Computed values

optB88-vdW on rev-vdW-DF2 geometries run on adsorbate-free Ta(110) surface, ordered monolayer of the phosphonic acid C18H39O3P (R-PO(OH)2 → RPO3H* + ½ H2, R = octadecyl), Γ = 3.72 molecules nm⁻², 2/cell (remark: not checked against measurements; noisy by about 0.05 eV) finished: work function of the uncoated surface = 4.99 eV
rev-vdW-DF2//r2SCAN+rVV10 run on amorphous HfO2 with 6.7 OH per 100 Å² of surface, reaction O-H* + HfCl4 → O-HfCl3* + HCl at a full inhibitor layer of acetylacetone (enol) (bound by Hacac + OH* → C5H7O2* + H2O; 3.3 per nm²), slab cell with a surface area of 1.19 nm² (remark: not checked against measurements; one patch of a glass that a learned potential made; the top may be a constrained point on the way into the layer) finished: transition-state energy (relative to the separated reactants) = 0.47 eV, shift of the transition-state energy by the inhibitor (inhibited less uninhibited surface, each at its best site) = 1.78 eV
r2SCAN+rVV10 run on a 6-atom Al cluster on W(110), lowest form found, unreacted with the surface (remark: this method missed its lab check) finished: binding energy per atom against isolated adatoms (positive if bound) = 0.36 eV, energy to detach one atom as an isolated adatom = 0.45 eV, energy per atom relative to the bulk metal = -0.90 eV, binding energy per atom against free atoms (positive if bound) = 4.64 eV, energy to split into adsorbed clusters of 4 and 2 atoms = 0.47 eV, energy to split into adsorbed clusters of 3 and 3 atoms = 0.64 eV
ωB97X-D3(BJ) run on the gas-phase silylation TiCpCl3 + Si2H6 → Ti(SiH3)CpCl2 + SiH3Cl finished: Ti-Si distance (new bond in the first product) = 2.51 Å, Ti-Si Mayer bond order (new bond in the first product) = 0.91, Hirshfeld charge on the Ti in the first product = 0.27 e, Si-Cl distance (new bond in the second product) = 2.05 Å, Si-Cl Mayer bond order (new bond in the second product) = 1.13, Hirshfeld charge on the Si in the second product = 0.34 e
r2SCAN+rVV10 run on F-covered Mo(110) (3.6 F atoms per nm² on the terrace), etch step *MoO2F + *F → MoO2F2(g) (the Mo is an adatom, and takes F from the terrace), A = 1.12 nm² per surface cell (remark: not checked against measurements; the initial surface has a lower form) finished: reaction energy (to the separated products) = 4.61 eV, reaction energy (to the adsorbed products, before desorption) = 0.24 eV, reaction energy (to the adsorbed product in its lowest form found) = 0.05 eV
ωB97M-V/SMD//B3LYP-D4 run on aqueous cleavage of the Ti-N bond of Ti(OH)3-NHTi(OH)3 (a cluster model of the oxidised surface of a nitride of Ti) by HO2⁻ (keeping its O-O bond), 1 M etchant, 3 more waters treated explicitly, bond from the metal to the incoming group forms first (remark: this method missed its lab check; a lower path may exist; the metal has fewer neighbors than in many solids, so may react far more easily than its film; the metal may hold too few waters; ωB97M-V's barriers on metals are below measured ones; forms with a further bridge, which can be much lower, were left out) finished: Gibbs energy barrier at 25 °C (largest rise from the reactants or any minimum reached first, even off the path) = 38.7 kJ/mol, log10 of the Eyring rate per bond in s⁻¹ (25 °C, 1 mol/L of etchant) = 6.0
scalar-relativistic CCSD(T) run on isolated V⁰–Rh⁰ atom pair, lowest-energy state found, with respect to the isolated atoms (remark: not checked against measurements) finished: interaction energy (0.3 Å apart) = 6946.2 eV, interaction energy (0.35 Å apart) = 4648.3 eV, interaction energy (0.4 Å apart) = 3245.4 eV, interaction energy (0.45 Å apart) = 2332.6 eV, interaction energy (0.5 Å apart) = 1716.3 eV, interaction energy (0.7 Å apart) = 534.2 eV
r2SCAN+rVV10 with PBEsol's Born charges and ε∞ run on periodic (110) heterostructure of alternating SrTiO3 and LaAlO3 perovskite layers, 2 and 2 cation planes in turn, stress-free, space group P2/m, pseudocubic axes a ≤ b, single domain at 0 K and fixed strain (remark: this method missed its lab check; omits the quantum motion that keeps real SrTiO3 non-polar) finished: permittivity between fields of ±1 MV/cm (normal to the layers) = 47.0, polarization induced by 1 MV/cm (normal to the layers) = 4.07 μC/cm², energy density stored at 1 MV/cm (normal to the layers) = 2.03 J/cm³
BEEF-vdW on rev-vdW-DF2 geometries run on bare Co(0001), ordered monolayer of the alkyne C10H18 (R-C≡CH → RCC* + ½ H2, R = octyl), 3.81 molecules per nm², 1 per cell (remark: this kind of calculation missed its lab check; such changes were mostly too negative) finished: change in work function on coating = -1.07 eV
scalar-relativistic r2SCAN run on isolated La⁰–Hf⁰ atom pair, lowest state identified, atoms colliding head-on, vs. initial relative kinetic energy (remark: not checked against measurements; r2SCAN's free La atom has a configuration that isn't the lowest in CCSD(T); lacks spin-orbit coupling, which matters here) finished: distance of closest approach (at 1 eV) = 2.001 Å, distance of closest approach (at 3 eV) = 1.915 Å, distance of closest approach (at 10 eV) = 1.744 Å, distance of closest approach (at 30 eV) = 1.525 Å, distance of closest approach (at 100 eV) = 1.249 Å
PBEsol run on periodic (001) heterostructure of alternating SrTiO3 and BaTiO3 perovskite layers, 1 and 1 cation planes in turn, stress-free, space group Cm, pseudocubic axes a ≤ b, single domain at 0 K and fixed strain (remark: the same calculation in r2SCAN+rVV10 missed its lab check; functionals disagree over twofold along one direction; the cell is polar, so this may be a frozen ferroelectric's response; omits the quantum motion that keeps real SrTiO3 non-polar) finished: lowest principal static permittivity = 63.5, middle principal static permittivity = 129, highest principal static permittivity = 146
rev-vdW-DF2 run on Ni in place of one Si atom 4.4 Å below the Si-terminated tetragonal MoSi2(112) surface finished: height of Ni above the clean surface's top atoms = -4.30 Å, displacement of Ni from the lattice site = 0.09 Å, distance from Ni to the nearest Si = 2.46 Å, distance from Ni to the nearest Mo = 2.66 Å, Bader charge of Ni = -0.32 e, largest displacement of a host atom = 0.27 Å
RPBE run on Σ5 (210)[001] symmetric tilt grain boundary in fluorite CoSi2 (remark: not checked against measurements; may include another fault beside the boundary; a lower structure may exist) finished: grain boundary energy = 0.799 J/m²
CCSD(T)//ωB97X-D3(BJ) run on ionizing collision of an electron with a free SiClBr molecule producing SiCl + Br⁺ + 2e (remark: not checked against measurements) finished: thermochemical threshold energy at 0 K = 15.36 eV
scalar-relativistic r2SCAN run on isolated Tc⁰–Hf⁰ atom pair, lowest state identified, spin-unrestricted SCF finished: net number of unpaired spins (0.8 Å apart) = 1, net number of unpaired spins (0.9 Å apart) = 1, net number of unpaired spins (1 Å apart) = 1, net number of unpaired spins (1.1 Å apart) = 1, net number of unpaired spins (1.2 Å apart) = 1, net number of unpaired spins (1.3 Å apart) = 1
DD-PBE0 run on single F-for-O substitution in an amorphous oxide with cation composition In:Ga:Zn = 1:1:2, where the host O had bonds of 1.83 Å to Ga and 1.95, 1.97 and 2.05 Å to Zn, Fermi level at the bottom of the conduction band, with respect to 1/2 F2 and 1/2 O2 (remark: a learned potential made the glass; not checked against measurements; one site in one model) finished: formation energy (charge +1) = 0.10 eV, formation energy (charge -1) = 0.65 eV
PBE0-D3(BJ) run on gas-phase reaction RuI4 → RuI3 + I (remark: not checked against measurements) finished: bond dissociation enthalpy at 298 K = 163.9 kJ/mol, reaction entropy at 298 K and 1 bar = 164 J/(mol K)
HSE06 (partly with r2SCAN force constants) + T-matrix run on cubic diamond (carbon), Cd at a substitutional site, defect charge of -2 (remark: not checked against measurements; from a small supercell, whose images affect the defect strongly) finished: resonant phonon-scattering frequency = 5.9 THz
rev-vdW-DF2 run on CH2NH2(ads) → CH2NH(ads) + H(ads) on C54-TiSi2(131) (Si/Ti termination, a < b < c) (remark: not checked against measurements) finished: reaction energy (each species adsorbed separately) = -0.12 eV
optB88-vdW//r2SCAN+rVV10 run on Ru(0001) (clean surface), reaction C4H7O* + H2 → butanal + H* at a full inhibitor layer of butanal (bound by butanal → C4H7O* + ½ H2; 3.8 per nm²), slab cell with a surface area of 1.57 nm² (remark: r2SCAN+rVV10 missed its lab check on layers' densities and losses) finished: transition-state energy (relative to the separated reactants) = -0.04 eV, largest barrier from a minimum on the path itself = 0.35 eV, reaction energy (from the separated reactants to the adsorbed products) = -0.17 eV, reaction energy (from the separated reactants to the separated products) = 0.80 eV, reaction energy (from the separated reactants to the separated products, with the surface annealed) = 0.65 eV, desorption energy of the gaseous product = 0.96 eV
PBEsol on HSE06 geometries run on α-Al2O3 (space group R-3c), Fe on Al's site, charge -2, spin 3/2, about C3 symmetry, nucleus: Fe with 6 O at 2.02 to 2.29 Å, part of the defect and with the most spin finished: net spin on the atom (in its Voronoi cell) = 2.776 electrons
r2SCAN run on amorphous InGaZnO4, O atom (bonded to 1 In, 1 Ga and 2 Zn; 2.66 Å from the defect) at interstitial H (charge +1; as a hydroxyl; nearest metals In at 2.5 Å, Ga at 2.5 Å, Zn at 2.5 Å, In at 2.5 Å and In at 3.0 Å) (remark: such values missed their lab check; a learned potential made the glass) finished: quadrupole coupling C_Q of ¹⁷O = -2.02 MHz, field-gradient asymmetry η = 0.24
PBE0-D3(BJ)//ωB97X-D3(BJ) run on ionizing collision of an electron with a free Si(CF3)F2 molecule producing Si(CF3)F + F⁺ + 2e (remark: not checked against measurements) finished: thermochemical threshold energy at 0 K = 22.48 eV
HSE06-D3(BJ)//r2SCAN+rVV10 run on clean GaSb(110), reaction Si (adatom) + Ga (top layer) → Si (top layer) + Ga (adatom) (an adatom's exchange into the top layer), 1.58 nm² cell (remark: not checked against measurements) finished: reaction energy = -0.71 eV